DFT results

When the reaction O-H* + Si(NCO)4 → O-Si(NCO)3* + HNCO at a full inhibitor layer of (dimethylamino)trimethylsilane (bound by SiMe3(NMe2) + H* → SiC3H9* + C2H7N; 0.7 per nm²) on methylated amorphous SiO2 with 2.8 × 10¹⁴ Si-CH3/cm² and 1.4 × 10¹⁴ OH/cm² (SiOCH model) (surface cell area 1.45 nm², p = 10 Pa) is calculated with transition-state theory on ωB97M-V//r2SCAN+rVV10 (remark: not checked against measurements; one patch of a glass that a learned potential made; the slab may have a lower form; with estimated vibrations), the log10 of net reaction events per site per second at 150 °C, disregarding competing reactions is -15.2, the log10 of net reaction events per site per second at 250 °C, disregarding competing reactions is -12.8 and the log10 of net reaction events per site per second at 350 °C, disregarding competing reactions is -11.2.
When the reaction [C4H10O3P]H* + Hf(NMe2)4 → [C4H10O3P]Hf(NMe2)3* + HNMe2 (Hf(NMe2)4 = tetrakis(dimethylamido)hafnium) at a full inhibitor layer of butylphosphonic acid (bound by BuPO3H2 + OH* → PC4H10O3* + H2O; 4.5 per nm²), less one molecule per cell, on hydroxylated m-ZrO2(-111) slab carrying 4.5 bridging OH per nm² (surface cell area 1.33 nm², p = 10 Pa) is calculated with transition-state theory on rev-vdW-DF2//r2SCAN+rVV10 (remark: not checked against measurements; the reference layer relaxed to a lower form; the top may be a constrained point on the way into the layer; with estimated vibrations), the Arrhenius E_a of the reaction from the adsorbed state at 250 °C is 0.20 eV, the log k (base 10, k in s⁻¹) for the surface reaction from the adsorbed state at 250 °C is 9.2 and the log10 of the reaction probability at 250 °C is -3.5.
We ran r2SCAN+rVV10 on the reaction RuCp2 → C10H9Ru* + H* (by C-H scission; RuCp2 = bis(cyclopentadienyl)ruthenium) on pristine Ir(111) (supercell area of 1.02 nm²) (remark: this method missed its lab check on barriers; a higher saddle may lie on the way) and found that its E_TS relative to the separated reactants is -1.12 eV.
When the reaction F* + MoOCl4 → Cl* + MoOFCl3 on TiN(111), with a full layer of F in the places of the next N (0.93 nm² cell) is calculated with rev-vdW-DF2//r2SCAN+rVV10 (remark: r2SCAN+rVV10 missed its lab check on barriers; a lower path may exist; a structure isn't fully relaxed; its electronic state is in doubt; other bonds change too; the path was followed in a higher electronic state; the saddle may be that of another motion), the E_TS relative to the separated reactants is -0.09 eV and the maximum activation energy from any minimum along the reaction path is 0.32 eV.
We ran rev-vdW-DF2//r2SCAN+rVV10 on bis(2,4-dimethylpentadienyl)ruthenium adsorbed on bare Pt(111) (1.07 nm² cell) (remark: this method missed its lab check on desorption; its electronic state is in doubt; the adsorbed molecule has a nearly broken bond) and found that its adsorption energy for molecular (undissociated) adsorption, negative if favourable is -2.30 eV.
We ran transition-state theory on rev-vdW-DF2//r2SCAN+rVV10 on (1-ethyl-1,4-cyclohexadiene)(ethylbenzene)ruthenium adsorbed on bare amorphous HfO2 (1.19 nm² cell) (remark: this method missed its lab check on desorption; one patch of a glass that a learned potential made) and found that its Arrhenius E_a for molecular desorption at 250 °C is 1.31 eV, its log10 of the rate coefficient for molecular desorption in s⁻¹ at 150 °C is 3.0, its log10 of the rate coefficient for molecular desorption in s⁻¹ at 250 °C is 6.0, its log10 of the rate coefficient for molecular desorption in s⁻¹ at 350 °C is 8.0 and its log10 of the rate coefficient for molecular desorption in s⁻¹ at 450 °C is 9.4.
When H2O adsorbed on a full inhibitor layer of butanal (bound by butanal → C4H7O* + H*; 3.8 per nm²) on bare C54-phase TiSi2(001) (supercell area of 1.57 nm²) is calculated with r2SCAN+rVV10 (remark: the slab has a lower form), the change in surface dipole moment per simulation cell upon adsorption (positive when its positive end faces outward) is -0.24 e Å, the Δφ on adsorption is 0.27 eV, the ΔE_ZPE of adsorption is 0.06 eV and the harmonic adsorption entropy at 250 °C and 1 bar is -113 J/(mol K).
We ran rev-vdW-DF2//r2SCAN+rVV10 on the reaction Ge-H* + PH2(tBu) → Ge-PH(tBu)* + H2 (PH2(tBu) = (tert-butyl)phosphine) on Ge(100)-(2×1), with one H on each dimer atom (1.28 nm² cell) (remark: r2SCAN+rVV10 missed its lab check on barriers) and found that its E_a from the adsorbed state is 1.75 eV and its E_TS relative to the separated reactants is 1.44 eV.
We ran HSE06-D3(BJ)//r2SCAN+rVV10 on the reaction N-H* + Ru(PhEt)(Et-chd) → N-Ru(Et-chd)(PhEt·H)* (Ru(PhEt)(Et-chd) = (1-ethyl-1,4-cyclohexadiene)(ethylbenzene)ruthenium) on a-Si3N4 (F: 4.3 nm⁻², NH: 4.3 nm⁻²) (supercell area of 1.16 nm²) (remark: r2SCAN+rVV10 missed its lab check on barriers; a higher saddle may lie on the way; a lower path may exist; crowded by its periodic images; its edge-sharing tetrahedra may be unusually reactive; one patch of a glass that a learned potential made; the slab has a lower form) and found that its E_a from the adsorbed state is 2.53 eV.
We ran rev-vdW-DF2//r2SCAN+rVV10 on the reaction Si2H6 → SiH2(SiH3)* + H* (with one of the surface's OH pulled off it and onto the Si, so that the unit has no bond to the surface) on amorphous Al2O3 with 7.2 OH/nm² (supercell area of 1.11 nm²) (remark: r2SCAN+rVV10 missed its lab check on barriers; a lower path may exist; one patch of a glass that a learned potential made; the saddle may be that of another motion; the slab has a lower form) and found that its E_TS relative to the separated reactants is 0.87 eV.
When tricarbonyl(trimethylenemethane)ruthenium adsorbed on a full inhibitor layer of butanethiol (bound by BuSH + OH* → C4H9S* + H2O; 5.8 per nm²) on hydroxyl-covered hexagonal La2O3(0001) (OH coverage 10.0 nm⁻²) (supercell area of 1.20 nm²) is calculated with rev-vdW-DF2//r2SCAN+rVV10 (remark: not checked against measurements; the slab has a lower form; the surface has many forms, and lower ones may exist), the adsorption energy for molecular (undissociated) adsorption, negative if favourable is -0.27 eV.
We ran transition-state theory on ωB97M-V//r2SCAN+rVV10 on the reaction O-[C3H9Si]* + Hf(NMe2)4 → O-Hf(NMe2)3* + [C3H9Si]NMe2 (Hf(NMe2)4 = tetrakis(dimethylamido)hafnium) at a full inhibitor layer of (dimethylamino)trimethylsilane (bound by SiMe3(NMe2) + H* → SiC3H9* + C2H7N; 3.4 per nm²) on Si(100)-(2×1) surface with one OH and one H per dimer and all OH groups aligned on one side of the row (surface cell area 1.18 nm², p = 10 Pa) (remark: not checked against measurements; from a constrained structure, not a true saddle; with estimated vibrations) and found that its Arrhenius E_a of the reaction from the adsorbed state at 250 °C is 4.00 eV, its log k (base 10, k in s⁻¹) for the surface reaction from the adsorbed state at 250 °C is -28.6 and its log10 of the reaction probability at 250 °C is -42.4.
We ran optB88-vdW//r2SCAN+rVV10 on dicarbonyl(cyclopentadienyl)cobalt adsorbed on a full inhibitor layer of acetylacetone (enol) (bound by Hacac → C5H7O2* + ½ H2; 2.7 per nm²), less one molecule per cell, on bare Cu(111) (1.48 nm² cell) (remark: not checked against measurements; the inhibitors move aside, over an unknown barrier) and found that its adsorption energy for molecular (undissociated) adsorption, negative if favourable is -1.02 eV.
We ran transition-state theory on rev-vdW-DF2//r2SCAN+rVV10 on the reaction Ru(EtCp)2 → C14H17Ru* + H* (by C-H scission, on the surface's metal atoms; Ru(EtCp)2 = bis(ethylcyclopentadienyl)ruthenium) at a full inhibitor layer of butanethiol (bound by BuSH → C4H9S* + ½ H2; 5.0 per nm²), less one molecule per cell, on Mo(110) surface covered by half a monolayer of oxygen on triply coordinated sites in a (2×1) pattern (surface cell area 1.82 nm², p = 10 Pa) (remark: not checked against measurements; an unconfirmed saddle; assumes that the H is carried off; the reference layer relaxed to a lower form; with estimated vibrations) and found that its log10 of net reaction events per site per second at 150 °C, disregarding competing reactions is -20.9, its log10 of net reaction events per site per second at 250 °C, disregarding competing reactions is -17.1 and its log10 of net reaction events per site per second at 350 °C, disregarding competing reactions is -14.4.
We ran transition-state theory on optB88-vdW//r2SCAN+rVV10 on bis(ethylcyclopentadienyl)ruthenium adsorbed on a full inhibitor layer of FC6H4NH2 (bound by FC6H4NH2 → C6H5NF* + ½ H2; 2.5 per nm²) on pristine Ru(0001) (supercell area of 1.57 nm²) (remark: not checked against measurements; with estimated vibrations) and found that its Arrhenius E_a for molecular desorption at 250 °C is 0.89 eV, its log10 of the rate coefficient for molecular desorption in s⁻¹ at 150 °C is 7.6, its log10 of the rate coefficient for molecular desorption in s⁻¹ at 250 °C is 9.6 and its log10 of the rate coefficient for molecular desorption in s⁻¹ at 350 °C is 11.0.
We ran transition-state theory on HSE06-D3(BJ)//r2SCAN+rVV10 on MoCl5 adsorbed on a full inhibitor layer of 3-hexyne (bound by hexyne + H* → C6H11*; 2.8 per nm²) on native oxide of Co metal (wurtzite CoO(0001) model, 5.7 bridging OH groups per nm²) (surface cell area 1.40 nm², p = 10 Pa) (remark: not checked against measurements; its electronic state is in doubt; the adsorbed precursor is ionized, so this holds only at about one per cell; with estimated vibrations) and found that its lg θ_eq for molecular adsorption at 400 °C, with no reactions considered is -9.0.
When tetrakis(dimethylamido)hafnium adsorbed on a full inhibitor layer of (dimethylamino)trimethylsilane (bound by SiMe3(NMe2) + H* → SiC3H9* + C2H7N; 3.3 per nm²), less one molecule per cell, on Si0.5Ge0.5(100), with OH on each dimer's Si and H on its Ge, on alternate sides of the row (1.22 nm² cell) is calculated with ωB97M-V//r2SCAN+rVV10 (remark: not checked against measurements; one random arrangement of the alloy), the adsorption energy for molecular (undissociated) adsorption, negative if favourable is -0.96 eV.
We ran transition-state theory on optB88-vdW//r2SCAN+rVV10 on H2O adsorbed on a full inhibitor layer of butanethiol (bound by BuSH + OH* → C4H9S* + H2O; 3.8 per nm²) on model ruthenium native oxide, disordered RuO2 on Ru(0001), OH density 3.8 per nm² (surface cell area 1.57 nm², p = 10 Pa) (remark: r2SCAN+rVV10 missed its lab check on layers' densities and losses; its electronic state is in doubt; one patch of a glass that a learned potential made) and found that its lg θ_eq for molecular adsorption at 250 °C, with no reactions considered is -6.0.
We ran transition-state theory on r2SCAN+rVV10 on HfI4 adsorbed on a full inhibitor layer of butanethiol (bound by BuSH → C4H9S* + ½ H2; 6.1 per nm²), less one molecule per cell, on pristine W(110) (supercell area of 1.48 nm²) (remark: not checked against measurements; the reference layer relaxed to a lower form; with estimated vibrations) and found that its log10 of the rate coefficient for molecular desorption in s⁻¹ at 150 °C is 12.6.
We ran transition-state theory on rev-vdW-DF2//r2SCAN+rVV10 on the reaction MoCl5 → MoCl4* + Cl* at a full inhibitor layer of (dimethylamino)trimethylsilane (bound by SiMe3(NMe2) + H* → SiC3H9* + C2H7N; 2.7 per nm²), less one molecule per cell, on amorphous MoO3, OH coverage 4.1 nm⁻² (native MoOx model) (surface cell area 1.46 nm², p = 10 Pa) (remark: not checked against measurements; a structure isn't fully relaxed; a surface atom is drawn up, over an unknown barrier; from a constrained structure, not a true saddle; one patch of a glass that a learned potential made; the product can fall back, so it assumes a further step that takes 1 s; with estimated vibrations) and found that its log10 of net reaction events per site per second at 250 °C, disregarding competing reactions is -7.8, its log10 of net reaction events per site per second at 400 °C, disregarding competing reactions is -9.1 and its log10 of net reaction events per site per second at 550 °C, disregarding competing reactions is -9.9.